Calculated properties

barium fluoride BaF2 (P-62m, #189) by HSE06 (remark: doubtful: it includes the strain energy of another functional's geometry) -> total energy relative to the CaF₂-type structure 47.09 meV atom⁻¹
cubic SrF2 (Fm-3m), started as Pnma by PET-OMat-S (machine-learned potential) (remark: doubtful: a label or description may not fit the structure that was computed) -> total energy relative to the CaF₂-type structure 0.530 meV atom⁻¹
PbCl2-type CaF2 by AM05 (remark: doubtful: it includes the strain energy of another functional's geometry) -> total energy relative to the CaF₂-type structure 51.23 meV atom⁻¹